Simulation summary

Formula & Symmetry & Functional & Result \\
\hline
tetragonal ErFe4Ge2 & P42/mnm, No. 136 & r2SCAN meta-GGA & formation energy from the elements -0.28 eV atom⁻¹ \\
NiVO2 & R-3m & HSE06 hybrid DFT & cell volume per atom 9.6 Å^3/atom \\
triclinic Cs4MnFe3O8 & P1, No. 1 & HSE06 hybrid DFT & formation energy from the elements -1.71 eV atom⁻¹ \\
rhombohedral LaAg5In2 & R-3m, No. 166 & r2SCAN meta-GGA & formation energy from the elements -0.19 eV atom⁻¹ \\